Computed values

TiVFe₄Si₂ in R3̄m, No. 166, double counting: fixed, bands: r2scan, kelvin: 600 / r2SCAN+DMFT at 600 K with a fixed double counting / resistivity change with the assumed scattering rate scaled by 0.1 68 %
Cd₄Se₃S in Pmn2₁, No. 31 / HSEsol (remark: without LO-TO splitting) / top zone-centre optical mode 276 cm^-1